Simulation summary

At the PBEsol on r2SCAN geometries level, scandium diffusion via vacancies in iridium dioxide (IrO2) [P42/mnm] (substitutional on the Ir site, paired with V_Ir) (remark: not checked against measurements) shows a solute–vacancy binding enthalpy at 0 K (positive when the pair is bound) of 0.02 eV.

According to optB86b-vdW on r2SCAN geometries, zirconium diffusion via vacancies in ruthenium aluminide (RuAl) [Pm-3m] (initial configuration Zr on Ru site plus V(Ru), ground-state pair has Zr shifted to the Al site) (remark: not checked against measurements; the host rearranges differently round the pair and the lone vacancy) has a solute–vacancy binding enthalpy at 0 K (positive when the pair is bound) of 0.35 eV.

According to PBEsol on r2SCAN geometries, yttrium diffusion via vacancies in tantalum metal (Ta) [Im-3m] (substitutional on the Ta site, paired with V_Ta) (remark: not checked against measurements; may not be converged with the cell's size) has a solute–vacancy binding enthalpy at 0 K (positive when the pair is bound) of 1.11 eV.

According to RPBE on r2SCAN geometries, gold diffusion via vacancies in OsAl [Pm-3m] (substitutional on the Al site, paired with V_Al) (remark: not checked against measurements; a lower, disordered structure isn't counted; in the lowest pair an atom of Os has filled the Al vacancy and left its own site empty) has a solute–vacancy binding enthalpy at 0 K (positive when the pair is bound) of 0.64 eV.

At the optB86b-vdW on r2SCAN geometries level, yttrium diffusion via vacancies in ScAl [Pm-3m] (initial configuration Y on Al site plus V(Al), ground-state pair has Y shifted to the Sc site) (remark: not checked against measurements; the host rearranges differently round the pair and the lone vacancy) shows a solute–vacancy binding enthalpy at 0 K (positive when the pair is bound) of 0.59 eV.

At the optB86b-vdW on r2SCAN geometries level, Sn migration by the vacancy mechanism in NbC [Fm-3m] (on C's site, paired with a vacancy of C) (remark: not checked against measurements) shows a solute–vacancy binding enthalpy at 0 K (positive when the pair is bound) of -0.03 eV.

According to r2SCAN, beryllium diffusion via vacancies in ditantalum nitride (Ta2N) [P-31m] (substitutional on the Ta site, paired with V_Ta) (remark: not checked against measurements) has a solute–vacancy binding enthalpy at 0 K (positive when the pair is bound) of 0.41 eV.

According to optB86b-vdW on r2SCAN geometries, palladium diffusion via vacancies in cobalt disilicide (CoSi2) [Fm-3m] (initial configuration Pd on Si site plus V(Si), ground-state pair has Pd shifted to the Co site) (remark: not checked against measurements; a structure wasn't relaxed in its final electronic state; the host rearranges differently round the pair and the lone vacancy) has a solute–vacancy binding enthalpy at 0 K (positive when the pair is bound) of 0.68 eV.

At the PBEsol on r2SCAN geometries level, Sc migration by the vacancy mechanism in NbSi2 [P6222] (on Nb's site, paired with a vacancy of Nb) (remark: not checked against measurements) shows a solute–vacancy binding enthalpy at 0 K (positive when the pair is bound) of 0.13 eV.

At the RPBE on r2SCAN geometries level, silver diffusion via vacancies in tantalum mononitride (TaN) [P-62m] (substitutional on the Ta site, paired with V_Ta) (remark: not checked against measurements; may not be converged with the cell's size) shows a solute–vacancy binding enthalpy at 0 K (positive when the pair is bound) of 0.07 eV.

At the PBEsol on r2SCAN geometries level, platinum diffusion via vacancies in niobium mononitride (NbN) [P-6m2] (substitutional on the Nb site, paired with V_Nb) (remark: not checked against measurements) shows a solute–vacancy binding enthalpy at 0 K (positive when the pair is bound) of 0.96 eV.

At the optB86b-vdW on r2SCAN geometries level, niobium diffusion via vacancies in copper dialuminide (CuAl2) [I4/mcm] (substitutional on the Al site, paired with V_Al) (remark: not checked against measurements) shows a solute–vacancy binding enthalpy at 0 K (positive when the pair is bound) of 0.85 eV.

At the PBEsol on r2SCAN geometries level, rhodium diffusion via vacancies in tantalum disilicide (TaSi2) [P6222] (substitutional on the Ta site, paired with V_Ta) (remark: not checked against measurements) shows a solute–vacancy binding enthalpy at 0 K (positive when the pair is bound) of 0.25 eV.

According to r2SCAN, sodium diffusion via vacancies in niobium diboride (NbB2) [P6/mmm] (substitutional on the Nb site, paired with V_Nb) (remark: not checked against measurements; the ideal crystal is unstable in this method) has a solute–vacancy binding enthalpy at 0 K (positive when the pair is bound) of 0.03 eV.

At the RPBE on r2SCAN geometries level, beryllium diffusion via vacancies in Ru2Al3 [I4/mmm] (substitutional on the Al site, paired with V_Al) (remark: not checked against measurements) shows a solute–vacancy binding enthalpy at 0 K (positive when the pair is bound) of -0.03 eV.

According to optB86b-vdW on r2SCAN geometries, scandium diffusion via vacancies in Ti2CN [I41/amd] (atomically ordered alloy, impurity substituting for titanium and paired with a vacant titanium site) (remark: not checked against measurements) has a solute–vacancy binding enthalpy at 0 K (positive when the pair is bound) of 0.00 eV.

According to PBEsol on r2SCAN geometries, Ca migration by the vacancy mechanism in NbAl3 [I4/mmm] (on Al's site, paired with a vacancy of Al) (remark: not checked against measurements) has a solute–vacancy binding enthalpy at 0 K (positive when the pair is bound) of 0.05 eV.

According to PBEsol on r2SCAN geometries, rhenium diffusion via vacancies in zirconium diboride (ZrB2) [P6/mmm] (substitutional on the Zr site, paired with V_Zr) (remark: not checked against measurements; may not be converged with the cell's size) has a solute–vacancy binding enthalpy at 0 K (positive when the pair is bound) of 0.84 eV.

According to PBEsol on r2SCAN geometries, iron diffusion via vacancies in molybdenum phosphide (MoP) [P-6m2] (substitutional on the Mo site, paired with V_Mo) (remark: not checked against measurements) has a solute–vacancy binding enthalpy at 0 K (positive when the pair is bound) of 0.05 eV.

According to RPBE on r2SCAN geometries, tin diffusion via vacancies in iridium monosilicide (IrSi) [Pnma] (substitutional on the Si site, paired with a Si vacancy, b < a < c setting) (remark: not checked against measurements) has a solute–vacancy binding enthalpy at 0 K (positive when the pair is bound) of 0.40 eV.

At the optB86b-vdW on r2SCAN geometries level, germanium diffusion via vacancies in IrAl [Pm-3m] (substitutional on the Ir site, paired with V_Ir) (remark: not checked against measurements) shows a solute–vacancy binding enthalpy at 0 K (positive when the pair is bound) of 0.03 eV.

According to optB86b-vdW on r2SCAN geometries, iridium diffusion via vacancies in titanium (Ti) [P63/mmc] (substitutional on the Ti site, paired with V_Ti) (remark: not checked against measurements) has a solute–vacancy binding enthalpy at 0 K (positive when the pair is bound) of 0.30 eV.

At the r2SCAN level, cobalt diffusion via vacancies in rhodium silicide (RhSi) [Pnma] (substitutional on the Si site, paired with a Si vacancy, b < a < c setting) (remark: not checked against measurements) shows a solute–vacancy binding enthalpy at 0 K (positive when the pair is bound) of 0.18 eV.

According to optB86b-vdW on r2SCAN geometries, lanthanum diffusion via vacancies in Ni2Al3 [P-3m1] (substitutional on the Al site, paired with V_Al) (remark: not checked against measurements; the host rearranges differently round the pair and the lone vacancy) has a solute–vacancy binding enthalpy at 0 K (positive when the pair is bound) of 2.95 eV.

According to RPBE on r2SCAN geometries, Ca migration by the vacancy mechanism in ZrN [Fm-3m] (on Zr's site, paired with a vacancy of Zr) (remark: not checked against measurements) has a solute–vacancy binding enthalpy at 0 K (positive when the pair is bound) of 0.03 eV.

At the PBEsol on r2SCAN geometries level, Cd migration by the vacancy mechanism in TiAl3 [I4/mmm] (on Al's site, paired with a vacancy of Al) (remark: not checked against measurements; the host rearranges differently round the pair and the lone vacancy; in the lowest pair an atom of Ti has filled the Al vacancy and left its own site empty) shows a solute–vacancy binding enthalpy at 0 K (positive when the pair is bound) of 0.25 eV.

According to r2SCAN, iron diffusion via vacancies in ruthenium monosilicide (RuSi) [Pm-3m] (substitutional on the Ru site, paired with V_Ru) (remark: not checked against measurements) has a solute–vacancy binding enthalpy at 0 K (positive when the pair is bound) of 0.10 eV.

At the RPBE on r2SCAN geometries level, titanium diffusion via vacancies in platinum dialuminide (PtAl2) [Fm-3m] (substitutional on the Al site, paired with V_Al) (remark: not checked against measurements) shows a solute–vacancy binding enthalpy at 0 K (positive when the pair is bound) of 0.10 eV.

At the RPBE on r2SCAN geometries level, silicon diffusion via vacancies in purple gold (AuAl2) [Fm-3m] (substitutional on the Al site, paired with V_Al) (remark: not checked against measurements) shows a solute–vacancy binding enthalpy at 0 K (positive when the pair is bound) of 0.23 eV.

According to optB86b-vdW on r2SCAN geometries, cadmium diffusion via vacancies in dinickel silicide (Ni2Si) [Pnma] (substitutional on the Ni site, paired with a Ni vacancy, b < a < c setting) (remark: not checked against measurements) has a solute–vacancy binding enthalpy at 0 K (positive when the pair is bound) of 0.33 eV.

At the r2SCAN level, yttrium diffusion via vacancies in vanadium aluminum carbide (V2AlC) [P63/mmc] (substitutional on the Al site, paired with V_Al) (remark: not checked against measurements; the host rearranges differently round the pair and the lone vacancy; in the lowest pair an atom of V has filled the Al vacancy and left its own site empty) shows a solute–vacancy binding enthalpy at 0 K (positive when the pair is bound) of 0.41 eV.

At the optB86b-vdW on r2SCAN geometries level, gallium diffusion via vacancies in molybdenum mononitride (MoN) [Pnma] (substituting for Mo, with an Mo vacancy partner, cell setting b < c < a) (remark: not checked against measurements; the perfect host can distort, which makes this less sure; a structure wasn't relaxed in its final electronic state) shows a solute–vacancy binding enthalpy at 0 K (positive when the pair is bound) of 0.60 eV.